When ordered Ba0.5Sr0.5ZrO3 in Pmm2, No. 25 is calculated with PBEsol, the longest Sr bond length in the first coordination shell is 3.171 Å.